CaAg6Ga4 (#187), point defect Sn_Ga (9-fold site), 1 in 12 by MS1 -> mean density of states in a window of roughly ±0.4 eV centred on EF 0.342 states/eV per atom
TiTaRuCo (Pmmm), W substituting for Ta, 1 in 8 by DFT-HSE06 -> mean density of states in a window of roughly ±0.4 eV centred on EF 0.299 states/eV per atom, spin polarisation near the Fermi level 37.21 %, total magnetization of the cell 15.43 μB, largest on-site spin moment 1.866 μB
Pt2Ni3 (#139) by DFT-HSE06 -> mean density of states in a window of roughly ±0.2 eV centred on EF 0.377 states/eV per atom, spin polarisation near the Fermi level -29.98 %, largest on-site spin moment 1.186 μB
Ba7Bi3O2 (I4/mmm), Sn substituting for Bi (9-fold site), 1 in 6 by PET-MAD-S 1.6 (machine-learned potential) -> ΔE_sub 0.89 eV
In2Al3P5(100) slab (#5), 17.8 Å film by DFT-HSE06 -> valence band maximum below the vacuum level 5.11 eV
LiAlSi2O6(001) slab (#15), 7.4 Å film by SevenNet-l3i5 (machine-learned potential) -> E_surf 1.38 J m⁻²
WRhNi2 (#123) by mBEEF -> mean density of states in a window of roughly ±0.4 eV centred on EF 1.025 states/eV per atom
RhAu2Zn3 (P4/mmm), (110) surface, 6.4 Å film by GAM -> work function 4.49 eV